Simulation summary

We ran HSE06 (relaxed in HSE06) on F on O's site in amorphous In-Ga-Zn oxide (In:Ga:Zn = 1:3:6) (at an O site originally bonded to Ga at 1.93 Å, Zn at 1.96 Å, Zn at 1.99 Å, Zn at 2.05 Å) (remark: a learned potential made the glass; not checked against measurements; one site in one model; includes a lasting rearrangement of the glass) and found that its reaction energy for filling the oxygen vacancy with ½F2 (charge state 0 → +1, Fermi level at the CBM, negative if favorable) is -4.81 eV and its reaction energy for filling the oxygen vacancy with ½F2 (charge state +2 → +1, Fermi level at the CBM, negative if favorable) is -4.66 eV. We ran DFT-r2SCAN on amorphous Ga2O3 with one O atom replaced by Cl (on a threefold-coordinated O site with Ga neighbors at 1.79, 1.86 and 1.98 Å in the pristine host) (remark: a learned potential made the glass; not checked against measurements; one site in one model) and found that its reaction energy for filling the oxygen vacancy with ½Cl2 (charge state 0 → +1, Fermi level at the CBM, negative if favorable) is -0.37 eV. When Cl_O in amorphous In-Ga-Zn-O (In:Ga:Zn = 4:1:1) (on the site of a host O formerly bound to In (2.12 Å), In (2.15 Å), In (2.17 Å) and In (2.20 Å)) is calculated with DFT-r2SCAN (remark: a learned potential made the glass; not checked against measurements; one site in one model; includes a lasting rearrangement of the glass), the reaction energy for filling the oxygen vacancy with ½Cl2 (charge state 0 → +1, Fermi level at the CBM, negative if favorable) is -2.40 eV and the reaction energy for filling the oxygen vacancy with ½Cl2 (charge state +2 → +1, Fermi level at the CBM, negative if favorable) is -0.91 eV. When O-site N in amorphous Ga-Zn mixed oxide ([Ga]:[Zn] = 1:5) (averaged over sites) is calculated with DD-PBE0 (remark: a learned potential made the glass; not checked against measurements, and a related check on crystals missed), the reaction energy for filling the oxygen vacancy with ½N2 (charge state +2 → -1, Fermi level at the CBM, negative if favorable) is -2.02 eV. When Cl_O in amorphous In-Ga-Zn-O (In:Ga:Zn = 2:3:1) (former O site (originally 2 × Ga at 1.88/2.02 Å, 1 × Zn at 2.12 Å, 1 × In at 2.22 Å)) is calculated with DD-PBE0 (remark: a learned potential made the glass; not checked against measurements; one site in one model; includes a lasting rearrangement of the glass), the reaction energy for filling the oxygen vacancy with ½Cl2 (charge state 0 → +1, Fermi level at the CBM, negative if favorable) is -1.57 eV and the reaction energy for filling the oxygen vacancy with ½Cl2 (charge state +2 → +1, Fermi level at the CBM, negative if favorable) is -1.92 eV. When Cl_O in amorphous In-Ga-Zn-O (In:Ga:Zn = 2:1:1) (on a threefold-coordinated O site with In neighbors at 2.02, 2.06 and 2.12 Å in the pristine host) is calculated with HSE06 (relaxed in HSE06) (remark: a learned potential made the glass; not checked against measurements; one site in one model), the reaction energy for filling the oxygen vacancy with ½Cl2 (charge state 0 → +1, Fermi level at the CBM, negative if favorable) is -0.74 eV and the reaction energy for filling the oxygen vacancy with ½Cl2 (charge state +2 → +1, Fermi level at the CBM, negative if favorable) is -1.32 eV.